Calculated properties

compound & space group & method & result \\
\hline
Ga2Al5As5P2 & No. 160 & PET-OMat-S (machine-learned potential) & C44 36.40 GPa; VRH Poisson's ratio 0.252; hardness (Vickers, empirical estimate) 6.192 GPa; isotropic aggregate V_P 5.778 km s⁻¹; polycrystalline shear wave velocity 3.329 km s⁻¹; Debye characteristic temperature from elastic data 388.2 K \\
Ag5Pb & No. 155 & EAM (force field) & C44 15.41 GPa; VRH Poisson's ratio 0.415; isotropic aggregate V_P 3.107 km s⁻¹; polycrystalline shear wave velocity 1.186 km s⁻¹; Debye characteristic temperature from elastic data 149.4 K \\